| Formula | Symmetry | Case | Theory | Result |
|---|---|---|---|---|
| cubic TiAl3 | - | - | PET-MAD-S 1.6 (machine-learned potential) | wavenumber of the lowest-lying optical phonon at the Brillouin zone centre (negative if imaginary) 277.7 cm^-1 |
| MoCSi | I4mm | biaxially strained by +1.6% in the (001) plane | DFT (r2SCAN) | wavenumber of the lowest-lying optical phonon at the Brillouin zone centre (negative if imaginary) 156.8 cm^-1 |
| ScAlN2 | P3m1 | on the lattice of GaAlN2 | DFT (r2SCAN) | wavenumber of the lowest-lying optical phonon at the Brillouin zone centre (negative if imaginary) 185.8 cm^-1; average ε_∞ 5.386; directionally averaged long-wavelength refractive index 2.321; refractive index difference n_e − n_o -0.041 |
| ordered ZrSe0.5S0.5 | Imm2 | - | GFN1-xTB (tight binding) | wavenumber of the lowest-lying optical phonon at the Brillouin zone centre (negative if imaginary) 65.99 cm^-1 |
| ordered Ga0.75Al0.25P | P3m1 | - | MACE-MPA-0 (machine-learned potential) | wavenumber of the lowest-lying optical phonon at the Brillouin zone centre (negative if imaginary) 65.84 cm^-1 |
| MoSSe | P-3m1 | - | DFT (LDA) | wavenumber of the lowest-lying optical phonon at the Brillouin zone centre (negative if imaginary) 31.70 cm^-1 |
| ordered Ge0.375Si0.625 | Amm2 | biaxially strained by -1% in the (100) plane | Tersoff (force field) | wavenumber of the lowest-lying optical phonon at the Brillouin zone centre (negative if imaginary) 123.0 cm^-1 |
| Ba2AlTaO6 | Fm-3m | - | SevenNet-l3i5 (machine-learned potential) | wavenumber of the lowest-lying optical phonon at the Brillouin zone centre (negative if imaginary) 131.9 cm^-1 |
| TaWS4 | - | 2D sheet, strained +1.2% along both in-plane axes | PET-OMat-S (machine-learned potential) | wavenumber of the lowest-lying optical phonon at the Brillouin zone centre (negative if imaginary) 111.1 cm^-1 |
| Ni3Cu3Al2 | P-4m2 | - | EAM (force field) | wavenumber of the lowest-lying optical phonon at the Brillouin zone centre (negative if imaginary) 104.5 cm^-1 |
| In3Al3P5As | P3m1 | - | MACE-MPA-0 (machine-learned potential) | wavenumber of the lowest-lying optical phonon at the Brillouin zone centre (negative if imaginary) 38.83 cm^-1 |
| InTe | P63/mmc | - | PET-OMAD-S+D3(BJ) (machine-learned potential) | wavenumber of the lowest-lying optical phonon at the Brillouin zone centre (negative if imaginary) 20.42 cm^-1 |
| Co2PdNi | P21/m | - | MACE-MPA-0 (machine-learned potential) | wavenumber of the lowest-lying optical phonon at the Brillouin zone centre (negative if imaginary) 97.67 cm^-1 |
| delta-TiN | - | biaxially strained by +0.75% in the (110) plane | PET-OMat-S (machine-learned potential) | wavenumber of the lowest-lying optical phonon at the Brillouin zone centre (negative if imaginary) 468.6 cm^-1 |
| Y6InAlN8 | C2/m | +1.5% strain applied along the [100] axis | PET-OMAD-S (machine-learned potential) | wavenumber of the lowest-lying optical phonon at the Brillouin zone centre (negative if imaginary) -69.47 cm^-1 |
| LuYHg6 | R-3m | - | MACE-MPA-0 (machine-learned potential) | wavenumber of the lowest-lying optical phonon at the Brillouin zone centre (negative if imaginary) 28.14 cm^-1 |
| Na3As-type Rb3As | P63/mmc | biaxially strained by +2% in the (0001) plane | DFT (r2SCAN) | wavenumber of the lowest-lying optical phonon at the Brillouin zone centre (negative if imaginary) 34.70 cm^-1 |
| ordered Sc0.8Ga0.2N | C2/m | - | PET-MAD-S 1.6 (machine-learned potential) | wavenumber of the lowest-lying optical phonon at the Brillouin zone centre (negative if imaginary) 108.7 cm^-1 |
| hexagonal NiS | - | - | PET-OMat-S (machine-learned potential) | wavenumber of the lowest-lying optical phonon at the Brillouin zone centre (negative if imaginary) 100.0 cm^-1 |
| CdHg2ZnTe4 | Pmm2 | - | Stillinger-Weber (force field) | wavenumber of the lowest-lying optical phonon at the Brillouin zone centre (negative if imaginary) 41.13 cm^-1 |
| chalcopyrite CdGeAs2 | I-42d | +1.5% biaxial strain in the (001) plane | MACE-MPA-0 (machine-learned potential) | wavenumber of the lowest-lying optical phonon at the Brillouin zone centre (negative if imaginary) 38.88 cm^-1 |
| Al6PAs5 | P3m1 | - | GFN1-xTB (tight binding) | wavenumber of the lowest-lying optical phonon at the Brillouin zone centre (negative if imaginary) 36.64 cm^-1 |
| zinc-blende ZnSe | F-43m | -1.5% biaxial strain in the (110) plane | DFT (PBEsol) | wavenumber of the lowest-lying optical phonon at the Brillouin zone centre (negative if imaginary) 214.2 cm^-1 |
| CsAu3Se2 | P-3m1 | - | RPBE | wavenumber of the lowest-lying optical phonon at the Brillouin zone centre (negative if imaginary) 20.12 cm^-1 |